First-principles data

a search for hops corrected in HSE06 (with a learned potential, which alone relaxed some or all structures) gives CeO₄Th [I4₁/amd, no. 141] (ion: Cu, by: interstitial, directions: 1) an E_m (Cu_i, lowest-barrier path, HSE06) of 1.75 eV.
a search for hops corrected in HSE06 (with a learned potential, which alone relaxed some or all structures) predicts that hafnon (hafnium silicate) (ion: Cu, by: interstitial, directions: 1) has an E_m (Cu_i, lowest-barrier path, HSE06) of 0.02 eV.
a search for hops corrected in HSE06 (with a learned potential, which alone relaxed some or all structures) predicts that Al₄Mo₂O₉ [P3̄c1, no. 165] (ion: Cu, by: interstitial, directions: 1) (remark: here with no correction for the supercell's size) has an E_m (Cu_i, lowest-barrier path, HSE06) of 2.38 eV.
a search for hops corrected in HSE06 (with a learned potential, which alone relaxed some or all structures) predicts that SnNb2O7 [C2/c] (ion: Cu, by: interstitial, directions: 1) has an E_m (Cu_i, lowest-barrier path, HSE06) of 1.27 eV.
a search for hops corrected in HSE06 (with a learned potential, which alone relaxed some or all structures) predicts that rhombohedral praseodymium aluminate (ion: Cu, by: interstitial, directions: 1) has an E_m (Cu_i, lowest-barrier path, HSE06) of 1.16 eV.
HSE06 (on a learned potential's structures, which DFT didn't relax again where its forces were small, with any size correction from that potential's own relaxations, and in HSE06's lattice) gives B₂O₆V₃ [R3̄, no. 148] an E_m (Cu_i, lowest-barrier path, HSE06) of 0.46 eV.
HSE06 (on a learned potential's structures, which DFT didn't relax again where its forces were small, with any size correction from that potential's own relaxations, and in HSE06's lattice) gives AlBeO₄Rh [Pnma, no. 62] (ion: Cu, by: interstitial, directions: 1) an E_m (Cu_i, lowest-barrier path, HSE06) of 1.64 eV.
a search for hops corrected in HSE06 (with a learned potential, which alone relaxed some or all structures) predicts that Ca₃Ga₂O₁₂Te₂ [I4₁/acd, no. 142] (ion: Cu, by: interstitial, directions: 1) has an E_m (Cu_i, lowest-barrier path, HSE06) of 4.02 eV.
a search for hops corrected in HSE06 (with a learned potential, which alone relaxed some or all structures) predicts that DyO₄Pa [P4/mmm, no. 123] has an E_m (Cu_i, lowest-barrier path, HSE06) of 2.22 eV.
HSE06 (on a learned potential's structures, which DFT didn't relax again where its forces were small, with any size correction from that potential's own relaxations, and in HSE06's lattice) predicts that ordered Ga₀.₅Al₁.₅O₃ [R3, no. 146] (ion: Cu, by: interstitial, directions: 1) has an E_m (Cu_i, lowest-barrier path, HSE06) of 1.29 eV.
HSE06 (on a learned potential's structures, which DFT didn't relax again where its forces were small, with any size correction from that potential's own relaxations, and in HSE06's lattice) gives Ac₂O₇Zr₂ [Fd3̄m, no. 227] (ion: Cu, by: interstitial, directions: 1) an E_m (Cu_i, lowest-barrier path, HSE06) of 1.65 eV.
a search for hops corrected in HSE06 (with a learned potential, which alone relaxed some or all structures) predicts that Nb6Si2O11 [R-3m] has an E_m (Cu_i, lowest-barrier path, HSE06) of 0.74 eV.
HSE06 (on a learned potential's structures, which DFT didn't relax again where its forces were small, with any size correction from that potential's own relaxations, and in HSE06's lattice) predicts that bixbyite lanthana (ion: Cu, by: interstitial, directions: 1) has an E_m (Cu_i, lowest-barrier path, HSE06) of 1.35 eV.
HSE06 (on a learned potential's structures, which DFT didn't relax again where its forces were small, with any size correction from that potential's own relaxations, and in HSE06's lattice) predicts that CaTi2O4 [Cmcm] has an E_m (Cu_i, lowest-barrier path, HSE06) of 2.32 eV.
HSE06 (on a learned potential's structures, which DFT didn't relax again where its forces were small, with any size correction from that potential's own relaxations, and in HSE06's lattice) gives Rb2SiO3 [Cmcm] (ion: Cu, by: interstitial, directions: 1) (remark: here with no correction for the supercell's size) an E_m (Cu_i, lowest-barrier path, HSE06) of 1.31 eV.
HSE06 (on a learned potential's structures, which DFT didn't relax again where its forces were small, with any size correction from that potential's own relaxations, and in HSE06's lattice) gives MgNi₂O₃ [Immm, no. 71] an E_m (Cu_i, lowest-barrier path, HSE06) of 0.18 eV.
a search for hops corrected in HSE06 (with a learned potential, which alone relaxed some or all structures) gives ordered LiTa₀.₁₂₅Nb₀.₈₇₅O₃ [R3, no. 146] an E_m (Cu_i, lowest-barrier path, HSE06) of 1.20 eV.
a search for hops corrected in HSE06 (with a learned potential, which alone relaxed some or all structures) predicts that O₉Si₄Sr [P6̄c2, no. 188] (ion: Cu, by: interstitial, directions: 1) has an E_m (Cu_i, lowest-barrier path, HSE06) of 1.44 eV.
HSE06 (on a learned potential's structures, which DFT didn't relax again where its forces were small, with any size correction from that potential's own relaxations, and in HSE06's lattice) predicts that N₃₂Y₂₀Zr₉ [R32, no. 155] (ion: Cu, by: interstitial, directions: 1) has an E_m (Cu_i, lowest-barrier path, HSE06) of 5.84 eV.
a search for hops corrected in HSE06 (with a learned potential, which alone relaxed some or all structures) predicts that ilmenite-type calcium stannate (ion: Cu, by: interstitial, directions: 1) has an E_m (Cu_i, lowest-barrier path, HSE06) of 1.81 eV.
HSE06 (on a learned potential's structures, which DFT didn't relax again where its forces were small, with any size correction from that potential's own relaxations, and in HSE06's lattice) predicts that ordered Ga₀.₇₅Al₁.₂₅O₃ [Imma, no. 74] (ion: Cu, by: interstitial, directions: 1) has an E_m (Cu_i, lowest-barrier path, HSE06) of 3.77 eV.
a search for hops corrected in HSE06 (with a learned potential, which alone relaxed some or all structures) gives Lu2Mg3O6 [Cmc21] an E_m (Cu_i, lowest-barrier path, HSE06) of 1.90 eV.
HSE06 (on a learned potential's structures, which DFT didn't relax again where its forces were small, with any size correction from that potential's own relaxations, and in HSE06's lattice) gives BaTa2O6 [Fm-3m] (ion: Cu, by: interstitial, directions: 1) an E_m (Cu_i, lowest-barrier path, HSE06) of 4.45 eV.
a search for hops corrected in HSE06 (with a learned potential, which alone relaxed some or all structures) predicts that GdTa7O19 [P-6c2] has an E_m (Cu_i, lowest-barrier path, HSE06) of 0.95 eV.